Calculated properties

HSE06 predicts that Fe3PtPdNi3 [P4mm, #99] has an electronic density of states near the Fermi level (within about 0.4 eV) of 0.368 states/eV per atom, a spin polarization near E_F of -55.65 % and a largest local magnetic moment (spin contribution) of 3.506 Bohr magnetons.
MACE-MPA-0 (machine-learned potential) predicts that neutral Mg_{Ni} in MgNi4As2 [P4_2/mnm, #136] (relative to the pure elements, supercell of 28 atoms) has a defect formation enthalpy ΔH_f of 0.2 eV.
HSE06 gives neutral Va_{Se} (site 1 of 5) in Sc2Ge2Se5 [Cm, #8] (cell size N_atoms = 36) (remark: doubtful) a calculated largest eigenvalue gap in the neighborhood of the Fermi level of 0.606 eV.
PBEsol gives MgCdZn4O6 [C2/m, #12] a lowest optical phonon frequency at Γ (imaginary shown as negative) of 87.66 cm^-1.